Calculated properties

We ran DFT-r2SCAN on Rb₃CrTe₄ (I4̄3m) and found that its atomic volume is 41.8 Å³/atom.